Calculated properties

Calculations on a free-standing (110) film of 8 cation layers cut from monoclinic (P21/c) Hf0.5Zr0.5O2 (Hf and Zr in alternate planes, at -1.5% biaxial strain, bare) with r2SCAN+rVV10 (remark: not checked against measurements) yield a ⟨dM–O⟩ for μ_2-O at the higher-E_vac surface of 1.98 Å, a mean net atomic charge from Bader analysis for oxygen bonded to 2 cations at the surface with the higher vacuum energy level of -1.25 e, a ⟨dM–O⟩ for μ_3-O at the higher-E_vac surface of 2.09 Å and a mean net atomic charge from Bader analysis for oxygen bonded to 3 cations at the surface with the higher vacuum energy level of -1.31 e.
With r2SCAN+rVV10, we obtain for a free-standing (111) film of 5 cation layers cut from monoclinic (P21/c) HfO2 (with 1 × (O added as a peroxide) on each face per 49 Å² cell) (remark: not checked against measurements) a mean cation–O bond length for 2-coordinate O at the surface of 1.98 Å, an average Bader charge on surface O atoms bonded to 2 cations of -1.23 e, a mean cation–O bond length for 3-coordinate O at the surface of 2.13 Å, an average Bader charge on surface O atoms bonded to 3 cations of -1.31 e, a mean cation–O bond length for 4-coordinate O at the surface of 2.19 Å and an average Bader charge on surface O atoms bonded to 4 cations of -1.34 e.
With r2SCAN+rVV10, we obtain for I41/amd TiO2 (anatase) as a freestanding (100) slab 6 cation layers thick (nothing adsorbed on either face) (remark: not checked against measurements) a mean cation–O bond length for 2-coordinate O at the surface of 1.83 Å, an average Bader charge on surface O atoms bonded to 2 cations of -1.03 e, a mean cation–O bond length for 3-coordinate O at the surface of 1.99 Å and an average Bader charge on surface O atoms bonded to 3 cations of -1.25 e.
Calculations on an unsupported (001) nanosheet comprising 2 cationic layers of t-ZrO2 (P42/nmc) (orientation given in the axes of a 3.6 × 3.6 × 5.2 Å cell, both faces clean) with r2SCAN+rVV10 (remark: not checked against measurements) yield a mean cation–O bond length for 2-coordinate O at the surface of 2.01 Å and an average Bader charge on surface O atoms bonded to 2 cations of -1.30 e.